interstitial Zn near the interface of amorphous SiO2 on amorphous InGaZnO4 (model 2) (0.7 Å into the amorphous SiO2 from interface 1, bonded to 4 O at charge +2, bonded to 4 O at charge 0) was studied in HISS (remark: one site in one model; includes a wider rearrangement of the stack; the same calculation in HSE06 missed its lab check), where its +2/0 CTL referenced to the VBM of amorphous InGaZnO4 equals 3.28 eV. Within r²SCAN, substitutional nitrogen (N_O) with additional hydrogen near the a-Al2O3/a-InGaZnO4 heterointerface (2.7 Å deep in a-Al2O3, measured from interface 1) (remark: one site in one model; one charge is only metastable; the passivant doesn't stay bonded at the defect; includes a wider rearrangement of the stack; an unsure charge correction; its depth differs with its charge; the same calculation in HSE06 missed its lab check) is found to have a +5/+4 CTL referenced to the VBM of amorphous InGaZnO4 of 1.60 eV.